Simulation summary

Within DFT-r2SCAN, the (210) surface of alpha-ZrSi is found to have an E_vac − E_F of 4.13 eV.